clean TiN(100) surface, bis(cyclopentadienyl)ruthenium adsorbed on a full inhibitor layer of acetic acid (bound by AcOH → C2H3O2* + ½ H2; 5.6 per nm²), less one molecule per cell,, 1.78 nm² cell by r2SCAN+rVV10 -> shortest distance from the molecule's C to the surface's Ti 3.13 Å, height of the precursor's Ru above the undisturbed layer's top heavy atom 0.8 Å, net Bader charge of the adsorbed molecule 0.01 e